Computed values

DD-RSH-CAM with spin-orbit coupling run on monazite-type BiPO4 (P21/c) finished: calculated excess of the least direct gap over the band gap by DD-RSH-CAM = 0.08 eV
r2SCAN meta-GGA run on orthorhombic CuLa₂O₄ finished: density = 7.07 g/cm³, energy above competing phases = 25 meV/atom, cohesive energy = 6.15 eV/atom [measured: density 7.03 g/cm³ (single crystal, annealed in N2)]
r2SCAN meta-GGA run on Mo2CuZn2Ge (C2/m) finished: volume = 13.6 Å³ per atom
r2SCAN meta-GGA run on monoclinic Hf₃N₄ (C2/m) finished: density = 10.70 g/cm³, energy above competing phases = -83 meV/atom, cohesive energy = 7.38 eV/atom [measured: Hf3N4 (cubic (c-Hf3N4), I-43d): density 13.06 g/cm³]